First-principles data

compound & space group & method & result \\
\hline
barium copper manganese bromide (BaCu₂MnBr₈) & #12 & r2SCAN+U+rVV10 & number of electrons in occupied 5p states per Ba atom 6.0; occupied Ba 5p band center relative to the valence band maximum -12.08 eV; number of electrons in occupied 3d states per Cu atom 9.5; occupied Cu 3d band center relative to the valence band maximum -3.44 eV; number of electrons in occupied 3d states per Mn atom 5.2; occupied Mn 3d band center relative to the valence band maximum -3.52 eV \\
calcium palladium gallium silicide (Ca₂Pd₃GaSi₄) & #115 & r²SCAN & number of electrons in occupied 3p states per Si atom 3.1; Si 3p-band center vs. E_F (occupied states) -3.40 eV \\
HgTl4OSe & P21/m & r2SCAN+rVV10 & number of electrons in occupied 2p states per O atom 4.9; occupied O 2p band center relative to the valence band maximum -2.87 eV; number of electrons in occupied 4p states per Se atom 4.5; occupied Se 4p band center relative to the valence band maximum -1.85 eV \\
CaScO(AsO₄) & #15 & r²SCAN & number of electrons in occupied 2p states per O atom 5.0; occupied O 2p band center relative to the valence band maximum -2.73 eV \\
intermetallic Y₂Pt₃CuAl₄ & #115 & r²SCAN & number of electrons in occupied 3p states per Al atom 2.3; Al 3p-band center vs. E_F (occupied states) -3.31 eV \\
yttrium gallium silicide (Y₃Ga₃Si₂) & #63 & r²SCAN & number of electrons in occupied 4d states per Y atom 2.2; Y 4d-band center vs. E_F (occupied states) -2.28 eV; number of electrons in occupied 4s states per Ga atom 1.0; Ga 4s-band center vs. E_F (occupied states) -7.41 eV; number of electrons in occupied 4p states per Ga atom 2.3; Ga 4p-band center vs. E_F (occupied states) -3.34 eV \\
titanium cobalt silicide (TiCoSi) & #189 & r²SCAN & number of electrons in occupied 3d states per Ti atom 3.0; Ti 3d-band center vs. E_F (occupied states) -2.21 eV; number of electrons in occupied 3d states per Co atom 7.9; Co 3d-band center vs. E_F (occupied states) -2.14 eV; number of electrons in occupied 3p states per Si atom 3.2; Si 3p-band center vs. E_F (occupied states) -3.65 eV \\
cesium iron oxide (Cs₈Fe₂O₇) & #14 & r2SCAN+U & number of electrons in occupied 5p states per Cs atom 5.9; occupied Cs 5p band center relative to the valence band maximum -8.67 eV; number of electrons in occupied 3d states per Fe atom 5.8; occupied Fe 3d band center relative to the valence band maximum -4.59 eV; number of electrons in occupied 2p states per O atom 5.3; occupied O 2p band center relative to the valence band maximum -1.43 eV \\